Within r²SCAN, Y2MgIr2 (space group Immm) is found to have a net magnetic moment of 0.00 μB per atom.
monoclinic Li$_2$WO$_6$Te (space group P2$_1$/c) was studied in r2SCAN+rVV10, where its net magnetic moment equals 0.00 μB per atom.
PrAlTeO6 (space group P-31c) was studied in r²SCAN (remark: 4f moments left out), where its net magnetic moment equals 0.00 μB per atom.
Zr8C3N4 (space group C2/m) was studied in r²SCAN, where its net magnetic moment equals 0.00 μB per atom.